RPBE//r2SCAN+rVV10 run on rearranged bare monoclinic HfO2(001) after adsorption of 5.7 HCl/nm², removal of one surface atom as HfCl4(g), lateral cell area of 1.05 nm² (remark: not checked against measurements; a rebuilt layer, which a real surface needn't reach; an upper bound) finished: E_rem, lowest value among the sites found, any ligands sourced from the surface = 0.35 eV
r²SCAN run on Ga-Zn-O in the amorphous phase (Ga:Zn at. ratio 1:2), metal with the most spin at interstitial H (charge 0; with a neutral H atom or a hole on O) (remark: not checked against measurements; a learned potential made the glass; the isotropic part lacks core polarization; such forms are almost never the stable ones; some sites aren't minima in HSE06; some sites ionize in HSE06) finished: isotropic ⁶⁷Zn hyperfine coupling (mean over 8 sites where that is Zn) = -33.0 MHz, isotropic ⁶⁷Zn hyperfine coupling (lowest of 8 sites where that is Zn) = -53.0 MHz, isotropic ⁶⁷Zn hyperfine coupling (highest of 8 sites where that is Zn) = 28.0 MHz, scatter (1σ) of the isotropic ⁶⁷Zn hyperfine coupling (over 8 sites where that is Zn) = 26 MHz
transition-state theory on r2SCAN+rVV10 run on m-ZrO2(-111) hydroxylated with 4.5 bridging OH nm⁻², reaction Si(nPr)(OMe)3 → Si(nPr)(OMe)2* + OMe* (Si(nPr)(OMe)3 = trimethoxy(propyl)silane), A = 1.33 nm², P = 10 Pa (remark: this method missed its lab check on sticking probabilities; includes a rearrangement of the surface; with estimated vibrations) finished: log10 of the pre-exponential factor for the reaction from the adsorbed state in s⁻¹ at 250 °C = 12.8, log10 of the first-order rate constant for reaction of the adsorbed species, in s⁻¹, at 250 °C = 6.5
DD-r2SCAN run on aluminum nitride, aluminum vacancy, total magnetic moment 2 μB for q = +1 and 3 μB for q = 0 (remark: may be a broken-symmetry spin state) finished: mass-weighted displacement ΔQ between charge states +1 and 0 = 1.02 amu^½ Å, largest atom displacement on changing charge state, +1/0 = 0.10 angstrom
harmonic transition-state theory on optB88-vdW//rev-vdW-DF2 run on reaction Ru(Me-amd)2(CO)2* + O* → Ru(CH3NC(CH3)NCH2)(Me-amd)(CO)2* + OH* on Ru(0001), Me-amd: N,N'-dimethylacetamidinate (remark: the same calculation in rev-vdW-DF2 missed its lab check on barriers) finished: base-10 logarithm of the per-site forward rate constant in s⁻¹ at 200 °C and unit coverages = -3.3, base-10 logarithm of the per-site forward rate constant in s⁻¹ at 300 °C and unit coverages = -0.4, base-10 logarithm of the per-site forward rate constant in s⁻¹ at 400 °C and unit coverages = 1.7, lg(k_rev/s⁻¹) at 300 °C, site-normalised, unit coverages = -6.5
CCSD(T)//PBE0-D3(BJ) run on gas-phase reaction RuCp2 + H2O → RuCp(OH) + CpH (remark: not checked against measurements) finished: molar enthalpy of reaction, Δ_rH_m, at 298 K = 283.3 kJ mol⁻¹
ωB97M-V//PBE0-D3(BJ) run on gas-phase reaction Ga(NEtMe)3 + NH3 → Ga(NH2)(NEtMe)2 + HNEtMe (remark: not checked against measurements) finished: molar enthalpy of reaction, Δ_rH_m, at 298 K = -4.5 kJ mol⁻¹, Gibbs free energy of reaction at 298 K and 1 bar = -18 kJ mol⁻¹, Gibbs free energy of reaction at 500 K and 1 bar = -28 kJ mol⁻¹, Gibbs free energy of reaction at 700 K and 1 bar = -39 kJ mol⁻¹
HSE06 on r2SCAN geometries run on amorphous InGaZnO4, Zn atom (bonded to 5 O; 3.22 Å from the defect) at an O vacancy holding one H (charge +1; as H on metal; the missing O was bonded to 2 Ga and 1 Zn; nearest metals Ga at 1.8 Å, Zn at 2.0 Å, Ga at 2.8 Å, Zn at 3.2 Å and In at 3.3 Å) (remark: such values missed their lab check; a learned potential made the glass) finished: ⁶⁷Zn quadrupole coupling constant (C_Q) = -22.9 MHz